* SnTeO4 [Cmmm], at 5 GPa: DFT (PBEsol) calculated energy band gap 0.59 eV